a free-standing (101) film of 8 cation layers cut from polar orthorhombic (Pca21) HfO2, polar axis c, with 3 × (O replaced by NH) on each face per 36 Å² cell by HSE06 on r²SCAN+rVV10 geometries (remark: not checked against measurements; it may have no barrier to the lower form; sensitive to the arrangement of H; only metastable) → vacuum level of the positively polarized surface relative to the negatively polarized surface -1.97 eV, ionisation energy minus that of the adsorbate-free film (taken from the bulk valence band edge, mean of both sides) -0.92 eV
substrate-free Hf0.5Zr0.5O2 film with a thickness of 6 cation layers, cut parallel to the (001) plane of the polar Pca21 crystal, polar axis c, Hf and Zr in alternate planes, with 2 HF taken up on each face per 26 Å² cell, faces named by its polarization as cut by HSE06 on r²SCAN+rVV10 geometries (remark: not checked against measurements; the film left that phase as it relaxed, and what it became depends on the search; sensitive to the arrangement of H) → vacuum level of the positively polarized surface relative to the negatively polarized surface 0.00 eV
substrate-free ZrO2 film with a thickness of 6 cation layers, cut parallel to the (001) plane of the polar Pca21 crystal, polar axis c, with 1 H2O taken up on each face and 1 × (H⁺ taken off on the positive face and H⁺ added on the negative face) per 27 Å² cell by PBEsol on r²SCAN+rVV10 geometries (remark: not checked against measurements; sensitive to the arrangement of H) → vacuum level of the positively polarized surface relative to the negatively polarized surface 0.99 eV
4-cation-layer free-standing (0001) slab of hexagonal wurtzite ZnO (P63mc), 2×2 cell, with 2 × (OH⁻ added on the positive face and H⁺ added on the negative face) per 36 Å² cell by r²SCAN+rVV10 (remark: not checked against measurements; sensitive to the arrangement of H) → vacuum level of the positively polarized surface relative to the negatively polarized surface -0.74 eV
a free-standing (0001) film of 6 cation layers cut from wurtzite (P63mc) GaN, 2×2 cell, with 3 × (OH⁻ added on the positive face and H⁺ added on the negative face) per 35 Å² cell by r²SCAN on r²SCAN+rVV10 geometries (remark: not checked against measurements; sensitive to the arrangement of H) → vacuum level of the positively polarized surface relative to the negatively polarized surface 2.73 eV